We ran MS0 on a neutral missing Pt atom in MoNi4Pt in F-43m (24-atom simulation cell) and found that its N(E) within ~0.4 eV of EF is 0.991 states/eV per atom.